Calculated properties

Cu2NpO4 (space group C2/m, no. 12) by hybrid DFT (HSE06) → calculated electronic band gap 0.00 eV
K5EuTaP4 (space group Cc, no. 9) by r2SCAN+rVV10 → nearest-neighbour Ta–P distance 2.39 Å, nearest-neighbour Eu–P distance 3.02 Å, nearest-neighbour K–P distance 3.16 Å
Y3RhIr2Sn3 (space group P-62m, no. 189) by DFT (r2SCAN) (remark: metallic, and in good metals electrons carry most of the heat) → ratio of bulk to shear moduli (K/G) 2.41, longitudinal sound velocity 4.45 km/s, transverse elastic wave velocity vt 2.30 km/s, mean acoustic wave velocity 2.57 km/s, Debye characteristic temperature 278 K, κL,min 0.66 W/m-K
CuAg4Au5 (space group P4/mmm, no. 123) by DFT (r2SCAN) → C11 170 GPa, C12 105 GPa, C13 122 GPa, C33 154 GPa, C44 43.2 GPa, C66 21.6 GPa
CsCuPS4 (space group I4/mcm, no. 140) by r2SCAN+rVV10 shifted to the HSE06 gap → calculated blueshift of the absorption onset from the bandgap 0.04 eV, threshold energy for direct absorption of 10 per micrometer 2.03 eV, direct optical absorption coefficient α at λ = 589 nm 65 per μm, photovoltaic efficiency limit of a 0.5 μm film from direct optical transitions 10.1 %
Ra3PaO6 (space group R-3, no. 148) by DFT (r2SCAN) → orbital-resolved DOS at EF for Ra 6d (eV⁻¹ per Ra atom) 0.085, orbital-resolved DOS at EF for Pa 6d (eV⁻¹ per Pa atom) 0.006, orbital-resolved DOS at EF for Pa 5f (eV⁻¹ per Pa atom) 0.27, orbital-resolved DOS at EF for O 2p (eV⁻¹ per O atom) 0.58
NaBiMoO4(SO4) (space group I-4, no. 82) by r2SCAN shifted to the HSE06 gap → ordinary-ray index of refraction at a wavelength of 589 nm 2.10, index of refraction along c at a wavelength of 589 nm 2.11
AgPtF6 (space group P-1) by r2SCAN shifted to the HSE06 gap → principal refractive index at 589 nm (axis inclined 44° to c) 2.56, refractive index at 589 nm in a direction 51° from the a axis 2.73, refractive index at 589 nm in a direction 37° from the b axis 2.81